Pt5Cu (P4/mmm); SCAN; theoretical band gap 0.00 eV
SrNbNO₂ (Ima2, orthorhombic), at p = 10 GPa; rMS-RPBEl; theoretical band gap 1.47 eV; vs measured: SrNbNO2 (perovskite) at ambient pressure: optical gap = 1.8 eV (powder, approximate value)
In₂AlP₂As (Cm, monoclinic), using the In₂GaP₂As cell parameters; evGW0@r2SCAN; theoretical band gap 1.81 eV
CH3SiNO (Pnma); evGW0@r2SCAN; theoretical band gap 9.20 eV
HfFe₂In (P4/mmm, tetragonal), using the TiFe₂In cell parameters; hybrid DFT (HSE06); theoretical band gap 0.00 eV
NbWCo₉Cu (R3m, rhombohedral); DFT-LDA; theoretical band gap 0.00 eV
LaPt₂As (I4̄2d, tetragonal); r2SCAN-L (remark: doubtful: the gap is so narrow that the bands may be crossed or inverted); theoretical band gap 0.14 eV
Rh3IrAl4 (P4/mmm), at 5 GPa; vdW-DF-C09; theoretical band gap 0.00 eV
Ba₈Sn₃GeP₈ (P1, triclinic), (001) biaxial strain, ε = -0.8%; HSEsol; theoretical band gap 0.80 eV
orthorhombic WO₃ (Pbcn, orthorhombic), at p = 8 GPa; hybrid DFT (HSE06); theoretical band gap 2.96 eV; vs measured: WO3 (monoclinic, P21/c) at ambient pressure: band gap = 2.8 eV
wolframite-type GaNbO₄; GW (G0W0@r2SCAN); theoretical band gap 4.75 eV
Sc₃IrO₆ (R3̄, rhombohedral), +1% biaxial strain in (0001), no Poisson relaxation; hybrid DFT (HSE06); theoretical band gap 3.82 eV
Pt₂RhCo₄Ni (P4/mmm, tetragonal); HLE17; theoretical band gap 0.00 eV
MgAu₈ (I4/mmm, tetragonal); LAK; theoretical band gap 0.00 eV
Pb₄Zr₃O₁₀ (I4/mmm, tetragonal); mBJ; theoretical band gap 3.20 eV
PdPtZnTe₆ (P312, trigonal), using the PdPtNiTe₆ cell parameters; hybrid DFT (HSE06); theoretical band gap 0.00 eV